DFT results

hexagonal Ti6CoNi (space group P-6m2)
functional: MACE-MPA-0 (machine-learned potential)
remark: without LO-TO splitting
highest zone-center phonon frequency: 229 cm-1

orthorhombic Fe4CoNi2 (space group Fmm2), (001)-plane biaxial strain: +3%, cell clamped out of plane
functional: r2SCAN
density of states within about 0.2 eV of the Fermi level: 0.739 states/eV per atom
spin polarisation near the Fermi level: -61.80 %
largest spin moment on one atom: 3.002 μB
energy relative to the unstrained cell: 26.67 meV/atom
mean in-plane stress, positive in tension: 11.27 GPa

tetragonal BiSO (space group I4/mmm)
functional: r2SCAN
hole mass (harmonic mean over directions): 0.340 m_e

orthorhombic LuGe (space group Cmcm)
functional: PBEsol
density of states within about 0.2 eV of the Fermi level: 0.431 states/eV per atom
mean Fermi velocity: 5.286 10⁵ m/s
shear modulus (Hill average): 59.18 GPa
Young's modulus (Hill average): 146.3 GPa
Poisson's ratio (Hill average): 0.236
longitudinal speed of sound in a polycrystal: 4.123 km/s

C2ZnN2 (space group I-42d), on the lattice of C2HgN2
functional: RS-DDH
calculated band gap: 9.79 eV

MnFeAl (space group I4mm)
functional: LDA
remark: doubtful: it includes the strain energy of another functional's geometry
formation energy: -0.29 eV/atom

hexagonal ZnTe (space group P6422), (10-10) biaxial strain, ε = -2%
functional: HSE06
calculated smallest direct gap: 1.251 eV
hole mass (harmonic mean over directions): 0.208 m_e
energy relative to the unstrained cell: 7.594 meV/atom
mean in-plane stress, positive in tension: -2.171 GPa
experimental value: unstrained ZnTe (cubic, F-43m): band gap = 2.25 eV (300 K); unstrained ZnTe (zinc blende, F-43m): hole mass = 0.6 m_e (single value)

ScBi3Sb2Te9 (space group P3m1), +1% uniaxial strain along [11-20]
functional: HSE06+D3
calculated smallest direct gap: 0.621 eV
energy relative to the unstrained cell: 0.591 meV/atom
uniaxial stress, positive in tension: 0.561 GPa